Fe3C [R-3c], spins up-up-down
functional: PBEsol
remark: doubtful
DOS near E_F (about ±0.2 eV): 1.185 states/eV per atom
total energy with respect to the ferromagnetically initialised state: 90.04 meV per Fe atom

WAlO4 [Cmmm], -0.75% biaxial strain in the (001) plane
functional: optB88-vdW
DOS near E_F (about ±0.2 eV): 0.193 states/eV per atom

Sr2CoO2ClI [I4mm]
functional: OFR2
DOS near E_F (about ±0.2 eV): 0.159 states/eV per atom
spin polarization near E_F: -53.10 %
largest on-site spin moment: 2.257 μB

W4Ir2PtAg [Pmm2], +1% biaxial strain in the (001) plane
functional: PBEsol
DOS near E_F (about ±0.2 eV): 0.537 states/eV per atom
E(ε) − E(0): 5.765 meV/atom
direction-averaged in-plane stress σ_ip (positive for tension): 6.229 GPa